1. GaCd2AgSe4 in #82: PET-OMat-S (machine-learned potential) V/N 27.8 Å³/atom
2. GaScN2 in #160: TM (remark: doubtful: the cell isn't fully relaxed) V/N 13.0 Å³/atom
3. Ga4Se3S in #186, (0001) in-plane biaxial strain of +2.4%: rVV10 V/N 25.6 Å³/atom
4. CoNiS2 in #115, uniaxial strain ∥ [100]: +1%: r2SCAN+rVV10 V/N 16.3 Å³/atom